Simulation summary

According to ωB97M-V/C-PCM//B3LYP-D4 with no outer waters, the aqueous half-reaction [SnF(OH)3(H2O)2] + 2 H⁺ + 2 e⁻ ⇌ [SnF(OH)(H2O)2] + 2 H2O (remark: the same calculation in ωB97M-V/SMD missed its lab check) has an E° vs SHE of 0.30 V.
At the r²SCAN-D4/SMD//B3LYP-D4 with 12 explicit outer waters level, the aqueous half-reaction [MoO2F2(OH)(H2O)]⁻ + H⁺ + e⁻ ⇌ [MoOF2(OH)2]⁻ + H2O (remark: the method's mean absolute error on like measurements is 0.30 V) shows an E° vs SHE of -0.07 V.
At the r²SCAN-D4/SMD//B3LYP-D4 with no outer waters and a literature proton hydration energy level, the aqueous half-reaction [MoO2F3(H2O)]⁻ + e⁻ ⇌ [MoOF3(OH)2]²⁻ (remark: the same calculation in ωB97M-V/SMD missed its lab check; the method's mean absolute error on like measurements is 0.26 V) shows an E° vs SHE of -0.85 V.
According to r²SCAN-D4/SMD//B3LYP-D4 with 12 explicit outer waters, the aqueous half-reaction [Cu(H2O)6]²⁺ + e⁻ ⇌ [Cu(H2O)4]⁺ + 2 H2O (remark: the method's mean absolute error on like measurements is 0.30 V) has an E° vs SHE of 0.07 V.